Simulation summary

| formula | case | functional | remark | ETS(covered) − ETS(clean), both relative to the gas phase [eV] |
|---|---|---|---|---|
| the reaction CH3CH(CH3)OH* → CH3CH(CH2)OH* + H* on Ru(0001) precovered with 1.3 dmpd per nm² | 1.59 nm² cell, dmpd: 2,4-dimethylpentadienyl | r²SCAN+rVV10//rev-vdW-DF2 | the same calculation in rev-vdW-DF2 missed its lab check on clean surfaces' barriers; the clean surface's cell may differ in width | 0.23 |